Simulation summary

At the r2SCAN level, Sr₄ZnIn₃ (001) (P4/mmm, no. 123) (outermost layer half a plane of Zn, subsurface Sr) shows a tensile surface stress averaged over directions of -0.2 N/m.
At the r2SCAN with HSE06 band edges level, a chlorine substitutional on oxygen in Sm₂O₂(CN₂) (P3̄m1, no. 164) (in the growth that favours it most) (remark: further charges may be stable) shows a formation energy with Fermi level at valence band top (charge +1) of -0.35 eV, a formation energy with Fermi level at valence band top (charge 0) of 3.98 eV and a formation energy with Fermi level at valence band top (charge -1) of 8.63 eV.
According to r2SCAN, Pd₃In₇ (100) (Im3̄m, no. 229) (outermost layer half a plane of In, subsurface 4 In) has a surface energy of 1.08 J/m².
According to r2SCAN, Si on Y's site next to interstitial H in cubic Y2O3 (Ia-3) has a transition level above valence band (+2/0) of 2.77 eV.